Computed values

Task: estimate the r2SCAN+rVV10 result for As1 K1 S2 (C2/c).
Answer: wavenumber of the lowest optical phonon at the Γ point -9 cm⁻¹ and ω_max(Γ) with LO–TO splitting 385 cm⁻¹

Task: estimate the r2SCAN+rVV10 result for matlockite-type CaBrF.
Answer: wavenumber of the lowest optical phonon at the Γ point 86 cm⁻¹, ω_max(Γ) with LO–TO splitting 443 cm⁻¹ and minimum eigenvalue of the static dielectric tensor 6.63

Q: What does r2SCAN+rVV10 give for Al1 I4 Na1 (Pmn21)?
A: The wavenumber of the lowest optical phonon at the Γ point is 19 cm⁻¹ and the ω_max(Γ) with LO–TO splitting is 366 cm⁻¹.

Q: What does r2SCAN+rVV10 give for Cl4 I2 Pb3 (R-3m)?
A: The wavenumber of the lowest optical phonon at the Γ point is 24 cm⁻¹, the ω_max(Γ) with LO–TO splitting is 185 cm⁻¹ and the minimum eigenvalue of the static dielectric tensor is 9.50.

Q: What does r2SCAN+rVV10 give for Li1 N1 Sr1 (P4/nmm)?
A: The wavenumber of the lowest optical phonon at the Γ point is 104 cm⁻¹, the ω_max(Γ) with LO–TO splitting is 565 cm⁻¹ and the mean wavenumber of the polar vibrational modes is 184 cm⁻¹.

Task: estimate the r2SCAN+rVV10 result for chalcopyrite CdSiP2.
Answer: wavenumber of the lowest optical phonon at the Γ point 68 cm⁻¹ and ω_max(Γ) with LO–TO splitting 508 cm⁻¹

Q: What does r2SCAN+D4 give for I1 Lu1 S1 (Pmmn)?
A: The wavenumber of the lowest optical phonon at the Γ point is 43 cm⁻¹ and the ω_max(Γ) with LO–TO splitting is 337 cm⁻¹.

Task: estimate the r2SCAN+rVV10 result for N-phase NaNbO3.
Answer: wavenumber of the lowest optical phonon at the Γ point 100 cm⁻¹ and ω_max(Γ) with LO–TO splitting 921 cm⁻¹

Q: What does r2SCAN+rVV10 give for Br4 I2 Se1 Tl2 (I4/m)?
A: The wavenumber of the lowest optical phonon at the Γ point is 20 cm⁻¹, the ω_max(Γ) with LO–TO splitting is 228 cm⁻¹ and the mean wavenumber of the polar vibrational modes is 36 cm⁻¹.

Q: What does r2SCAN+rVV10 give for NaLi3I4 (Pmn21)?
A: The wavenumber of the lowest optical phonon at the Γ point is 24 cm⁻¹ and the ω_max(Γ) with LO–TO splitting is 327 cm⁻¹.

Task: estimate the r2SCAN+rVV10 result for Ge3 Li4 Te6 (C2).
Answer: wavenumber of the lowest optical phonon at the Γ point 21 cm⁻¹, ω_max(Γ) with LO–TO splitting 312 cm⁻¹ and mean wavenumber of the polar vibrational modes 38 cm⁻¹

Q: What does r2SCAN+rVV10 give for hexagonal LaCl3 (P63/m)?
A: The wavenumber of the lowest optical phonon at the Γ point is 84 cm⁻¹ and the ω_max(Γ) with LO–TO splitting is 258 cm⁻¹.

Task: estimate the r2SCAN+rVV10 result for Al1 Li3 Sb2 (Ibam).
Answer: wavenumber of the lowest optical phonon at the Γ point 53 cm⁻¹ and ω_max(Γ) with LO–TO splitting 412 cm⁻¹

Task: estimate the r2SCAN+rVV10 result for α-GeTe (R3m).
Answer: wavenumber of the lowest optical phonon at the Γ point 98 cm⁻¹ and ω_max(Γ) with LO–TO splitting 169 cm⁻¹

Task: estimate the r2SCAN+rVV10 result for NaPbLaCl6 (P3).
Answer: wavenumber of the lowest optical phonon at the Γ point 38 cm⁻¹, ω_max(Γ) with LO–TO splitting 243 cm⁻¹ and mean wavenumber of the polar vibrational modes 65 cm⁻¹

Task: estimate the r2SCAN+rVV10 result for Cl1 Cs1 F2 Pb1 (P4mm).
Answer: wavenumber of the lowest optical phonon at the Γ point 58 cm⁻¹, ω_max(Γ) with LO–TO splitting 307 cm⁻¹ and mean wavenumber of the polar vibrational modes 103 cm⁻¹